Compound & Symmetry & System & Theory & Remark & Result \\
\hline
hexagonal La₂O₃ & - & Al–Ge defect pair (AlLa–GeLa), charge -3, atom: Ge with 2 O at 1.96 to 2.09 Å and 1 La at 3.24 Å, part of the defect & HSE06 ΔSCF on r²SCAN geometries & such values missed their lab check & Ge 2p BE shift referenced to the germanium-on-lanthanum defect with charge +1 -2.83 eV \\
coherently strained Si₀.₇₅Ge₀.₂₅ on (001) silicon & - & Ge atom (bonded to 4 Si at 2.39 to 2.42 Å; 3.8 Å from the defect's centre; 6.2 Å into the Si0.75Ge0.25 from the other interface) at a Ge vacancy (charge -1; spin moment 1 μB; 7.6 Å into the Si0.75Ge0.25 from the interface) in a stack & HSE06 ΔSCF & atoms' shifts narrowly missed their lab check; one small model of the interface; the mean of any spin-split line & ΔBE (Ge 2p, same atom, with defect minus without) -0.33 eV \\
coherently strained Si₀.₅Ge₀.₅ on (001) silicon & - & Ge atom (bonded to 2 Si at 2.38 to 2.40 Å and 2 Ge at 2.42 to 2.45 Å; 3.8 Å from the defect's centre; 2.1 Å into the Si0.5Ge0.5 from the interface) at a Ge vacancy (charge -1; spin moment 1 μB; 4.9 Å into the Si0.5Ge0.5 from the interface) in a stack & r²SCAN ΔSCF on HSE06 geometries & atoms' shifts narrowly missed their lab check; one small model of the interface; the mean of any spin-split line & ΔBE(Ge 2p) vs. the interior average of defect-free Si₀.₅Ge₀.₅ -0.29 eV \\
SiO₂ on strained Si₀.₇₅Ge₀.₂₅(001) lattice-matched in plane to Si & - & Ge atom (bonded to 3 Si at 2.34 to 2.38 Å and 1 Ge at 2.42 Å; 2.4 Å from the defect's centre; 4.8 Å into the Si0.75Ge0.25 from the interface) at a Si vacancy (charge -1; spin moment 1 μB; 3.4 Å into the Si0.75Ge0.25 from the interface) in a stack & PBEsol ΔSCF on HSE06 geometries & atoms' shifts narrowly missed their lab check; one small model of the interface; the alloy is an ordered stand-in; the mean of any spin-split line; atoms move off their sites; a bond of the stack has broken; the defect has rebonded away from its first site & ΔBE (Ge 2p, same atom, with defect minus without) -0.38 eV \\
nitrided GeO2 on Ge(001) & - & Ge atom (bonded to 3 Ge at 2.53 to 2.64 Å; 0.0 Å from the defect's centre; 0.5 Å into the Ge from the interface) at a Ge dangling bond (backed by three Ge) (charge -1; 0.5 Å into the Ge from the interface) in a stack & r²SCAN ΔSCF on HSE06 geometries & atoms' shifts narrowly missed their lab check; one small model of the interface & binding-energy shift of the Ge 2p photoemission line from its mean position in the defect-free Ge interior -0.95 eV \\
α-Ge & - & Al–Bi defect pair (AlGe–BiGe), at the measured lattice, charge 0, atom: Ge with 1 Al at 2.42 Å and 3 Ge at 2.44 Å, 2.4 Å from the defect & PBEsol ΔSCF on r²SCAN geometries & such values missed their lab check; one k-point can split like atoms by about 0.3 eV & EB(Ge 2p) − EB(Ge 2p, perfect crystal) -0.33 eV \\
wurtzite AlN & P63mc & B on Al's site next to Ge on Al's site, charge +1, atom: Ge with 4 N at 1.86 to 1.91 Å, part of the defect & r²SCAN ΔSCF & such values missed their lab check & Ge 2p BE shift referenced to the germanium-on-aluminum defect with charge +1 -0.07 eV; initial-state contribution to the Ge 2p core-level shift relative to substitutional Ge on the Al site in charge state +1 -0.04 eV; core-hole screening contribution to the Ge 2p binding-energy shift with respect to substitutional Ge_Al with charge +1 -0.03 eV \\